DFT results

compound	space group	system	functional	remark	result
titanium diboride	P6/mmm, No. 191	Ti-site Ni, rich limits from the elemental reference phases or the onset of spontaneous vacancy formation, neglecting secondary compound phases	r2SCAN	not checked against measurements; may not be converged with the cell's size	Ni impurity formation energy in the Ti-rich limit, referenced to bulk Ni 4.73 eV; Ni impurity formation energy in the B-rich limit, referenced to bulk Ni 1.37 eV
Ti2N	P42/mnm	interstitial F, most stable site, F next to 6 Ti and 2 N, F taken from HF with release of H2	r2SCAN	not checked against measurements	heat of solution without zero-point correction -0.04 eV; solution energy E$_{sol}$ including zero-point energy -0.10 eV
added Mo atom in a-La$_{2}$O$_{3}$	-	charge q = +6, E$_{F}$ − E$_{VBM}$ = E$_{g}$/2, mean of the per-cell minimum-energy sites	HSE06 on r2SCAN geometries	not checked against measurements; a learned potential made the glass; the glass settled further in some cells; this method may prefer other sites	incorporation energy relative to an isolated Mo atom -5.68 eV
platinum dialuminide	Fm$\bar{3}$m, No. 225	interstitial Cl, minimum-energy configuration, Cl uptake from Cl$_{2}$ gas	PBEsol on rescaled r2SCAN geometries	not checked against measurements; a lower, broken-up form of the interstitial isn't counted	heat of solution without zero-point correction 2.07 eV; energy of dissolution (r2SCAN ZPVE included) 2.09 eV
added Cu atom in a-As$_{2}$Se$_{3}$	-	charge q = -1, E$_{F}$ − E$_{VBM}$ = E$_{g}$/2, mean of the per-cell minimum-energy sites	HSE06 on r2SCAN geometries	not checked against measurements; a learned potential made the glass; the guest binds to a flaw of the glass in some cells	incorporation energy relative to an isolated Cu atom -3.29 eV
titanium nitride	Fm$\bar{3}$m, No. 225	interstitial Pt	RPBE on r2SCAN geometries	not checked against measurements; it pushes an atom of N off its site	heat of solution of Pt from bulk platinum 10.22 eV
tantalum carbide	Fm$\bar{3}$m, No. 225	interstitial B, most stable position, B coordination: 3 C + 1 Ta, B precursor: B$_{2}$H$_{6}$, by-product: H$_{2}$	r2SCAN	not checked against measurements	heat of solution without zero-point correction 4.11 eV; solution energy E$_{sol}$ including zero-point energy 3.80 eV
added Cu atom in a-GeSe$_{2}$	-	charge q = -1, E$_{F}$ − E$_{VBM}$ = E$_{g}$/2, mean of the per-cell minimum-energy sites	HSE06 on r2SCAN geometries	not checked against measurements; a learned potential made the glass; the guest binds to a flaw of the glass in some cells	incorporation energy relative to an isolated Cu atom -3.20 eV
nickel monoaluminide	Pm$\bar{3}$m, No. 221	interstitial O, lowest-energy site, O referenced to H$_{2}$O with H$_{2}$ as by-product	RPBE on rescaled r2SCAN geometries	not checked against measurements	heat of solution without zero-point correction 2.12 eV; energy of dissolution (r2SCAN ZPVE included) 1.92 eV
amorphous SiO2 with one OH group to six Si (modelled as Si36O75H6)	-	one H2O molecule, at one cell's lowest site, centred 2.56 Å from the nearest atom of the undisturbed glass, closest contact O to H 1.72 Å	r2SCAN on r2SCAN+rVV10 geometries	not checked against measurements; the glass is a bond-switching model	E(host + dissolved gas) − E(host) − E(free gas) -0.56 eV
interstitial Cu in organosilicate glass (SiCOH) with a CH3/Si ratio of 2/3	-	charge q = +2, E$_{F}$ − E$_{VBM}$ = E$_{g}$/2, mean of the per-cell minimum-energy sites	HSE06 on r2SCAN geometries	not checked against measurements; the glass is a bond-switching model	incorporation energy relative to an isolated Cu atom 1.53 eV
an extra Ca atom in amorphous SiO2	-	charge 0, mean over cells' lowest sites	HSE06 on r2SCAN geometries	not checked against measurements; a learned potential made the glass	incorporation energy relative to an isolated Ca atom -2.11 eV
organosilicate glass (SiCOH) with one methyl group to each Si (modelled as Si22C22O33H66)	-	one Ar atom, at one cell's lowest site, centred 2.39 Å from the nearest atom of the undisturbed glass, closest contact Ar to H 2.73 Å	r2SCAN on r2SCAN+rVV10 geometries	not checked against measurements; the glass is a bond-switching model	E(host + dissolved gas) − E(host) − E(free gas) 0.01 eV
Si$_{4}$O$_{5}$N$_{2}$ in non-crystalline form	-	one HF molecule, lowest-energy site in one cell, centered 2.52 Å from the nearest atom of the pristine glass, shortest contact H–O 1.62 Å	r2SCAN+rVV10	not checked against measurements; a learned potential made the glass; for the intact gas, which may also react with the glass	E(host + dissolved gas) − E(host) − E(free gas) -0.67 eV; ZPE correction to E$_{sol}$ 0.08 eV
Ta4N5	I4/m	Ag on N's site, the lowest of the inequivalent sites	r2SCAN	not checked against measurements	E$_{sol}$(Ag) vs. bulk Ag and N$_{2}$ 5.16 eV
an extra Al atom in amorphous Ru70Ta30	-	relaxed from the largest voids, mean over sites	r2SCAN	not checked against measurements; a learned potential made the glass	heat of solution relative to bulk Al -0.75 eV; saddle-point solution energy of the lowest-barrier hop vs. bulk Al 0.57 eV
purple plague	Fm$\bar{3}$m, No. 225	bound N–vacancy pair, with the vacancy on the Au site,, Au vacancy creation plus N insertion beside 4 Al, chemical potentials set by N$_{2}$ gas and pure gold	RPBE on rescaled r2SCAN geometries	not checked against measurements	heat of solution without zero-point correction 2.30 eV; energy of dissolution (r2SCAN ZPVE included) 2.30 eV
added Mn atom in a-SiO$_{2}$	-	charge q = +2, E$_{F}$ − E$_{VBM}$ = E$_{g}$/2, mean of the per-cell minimum-energy sites	r2SCAN	not checked against measurements; a learned potential made the glass	heat of solution relative to bulk Mn 2.08 eV; incorporation energy relative to an isolated Mn atom -1.14 eV
tungsten disilicide	I4/mmm, No. 139	Si-site Au, rich limits from the elemental reference phases or the onset of spontaneous vacancy formation, neglecting secondary compound phases	PBEsol on r2SCAN geometries	not checked against measurements; may not be converged with the cell's size	Au impurity formation energy in the W-rich limit, referenced to bulk Au 1.88 eV; Au impurity formation energy in the Si-rich limit, referenced to bulk Au 2.55 eV
ZrSiO$_{4}$ in non-crystalline form	-	one He atom, lowest-energy site in one cell, centered 2.56 Å from the nearest atom of the pristine glass, shortest contact He–O 2.63 Å	PBE0-D3(BJ) on r2SCAN+rVV10 geometries	not checked against measurements; a learned potential made the glass	E(host + dissolved gas) − E(host) − E(free gas) 0.00 eV
Si$_{28}$B$_{6}$P$_{4}$O$_{75}$ glass (a borophosphosilicate with Si, B and P in the atomic proportions 14:3:2)	-	one Cl2 molecule, lowest-energy site in one cell, centered 2.73 Å from the nearest atom of the pristine glass, shortest contact Cl–O 2.93 Å	r2SCAN on r2SCAN+rVV10 geometries	not checked against measurements; the glass is a bond-switching model	E(host + dissolved gas) − E(host) − E(free gas) 0.01 eV
tantalum hemicarbide	P$\bar{3}$m1, No. 164	interstitial Al	r2SCAN	not checked against measurements	heat of solution of Al from bulk aluminum 5.59 eV
Ta$_{4}$N$_{3}$	I4/mmm, No. 139	interstitial Mo, ordered alloy	optB86b-vdW on r2SCAN geometries	not checked against measurements	heat of solution of Mo from bulk molybdenum 8.00 eV
ScAl	Pm$\bar{3}$m, No. 221	interstitial F, most stable position, F coordination: 2 Al + 4 Sc, F precursor: HF, by-product: H$_{2}$	r2SCAN	not checked against measurements	heat of solution without zero-point correction -0.30 eV; solution energy E$_{sol}$ including zero-point energy -0.38 eV
W2C	P-31m	Cu on C's site, the lowest of the inequivalent sites, rich limits set by the pure elements or spontaneous vacancies, ignoring other compounds	r2SCAN	not checked against measurements	Cu impurity formation energy in the W-rich limit, referenced to bulk Cu 3.48 eV; Cu impurity formation energy in the C-rich limit, referenced to bulk Cu 3.56 eV
Al3Sc	Pm-3m	Li on Sc's site, rich limits set by the pure elements or spontaneous vacancies, ignoring other compounds	PBEsol on r2SCAN geometries	not checked against measurements	Li impurity formation energy in the Al-rich limit, referenced to bulk Li -0.23 eV; Li impurity formation energy in the Sc-rich limit, referenced to bulk Li 1.66 eV
tungsten mononitride	Pm$\bar{3}$m, No. 221	interstitial Co	RPBE on r2SCAN geometries	not checked against measurements	heat of solution of Co from bulk cobalt 1.25 eV
Si$_{40}$C$_{44}$H$_{60}$ model of a-SiC:H at 42 at% H	-	one CH4 molecule, most stable site in a single supercell, center 2.69 Å from the nearest unperturbed host atom, shortest guest–host distance d(H–H) = 2.19 Å	r2SCAN+rVV10	not checked against measurements; the glass is a bond-switching model	E(host + dissolved gas) − E(host) − E(free gas) -0.37 eV; ZPE correction to E$_{sol}$ 0.04 eV
tantalum nitride	P$\bar{6}$m2, No. 187	N-site Ni	optB86b-vdW on r2SCAN geometries	not checked against measurements; may not be converged with the cell's size	E$_{sol}$(Ni) vs. bulk Ni and N$_{2}$ 7.73 eV
porous carbon-doped oxide (SiCOH) with a methyl-to-silicon ratio of 2:3 (Si$_{27}$C$_{18}$O$_{45}$H$_{54}$ supercell)	-	one CO2 molecule, lowest-energy site in one cell, centered 2.5 Å from the nearest atom of the pristine glass, shortest contact C–H 2.78 Å	r2SCAN on r2SCAN+rVV10 geometries	not checked against measurements; the glass is a bond-switching model	E(host + dissolved gas) − E(host) − E(free gas) -0.17 eV
cobalt monosilicide	P2$_{1}$3, No. 198	bound C–vacancy pair, with the vacancy on the Co site,, C uptake from CH$_{4}$ with H$_{2}$ evolution, at a site bordered by 2 Co and 4 Si, counting the cost of creating the vacancy by moving one Co to its elemental phase	RPBE on rescaled r2SCAN geometries	not checked against measurements	heat of solution without zero-point correction 6.22 eV; energy of dissolution (r2SCAN ZPVE included) 5.67 eV
an extra Cu atom in amorphous SiOₓ with x = 1.5	-	charge -1, Fermi level at mid-gap, mean over cells' lowest sites	HSE06 on r2SCAN geometries	not checked against measurements; the glass is a bond-switching model; the glass settled further in some cells	incorporation energy relative to an isolated Cu atom -0.11 eV